formula & case & theory & remark & mean reaction energy between zero coverage and this coverage [eV] & mean ΔE$_{rxn}$ from 7.2 nm⁻² up to this coverage [eV] \\
\hline
O/Cl-Ge(111) (one Cl atop every surface Ge, 14.4 O per nm²) & reaction 1/2 O2(g) → O(surface), 1.25 nm² cell & RPBE//r2SCAN+rVV10 & r2SCAN+rVV10 missed its lab check on metals; a rebuilt layer, which a real surface needn't reach & -1.93 & -2.18 \\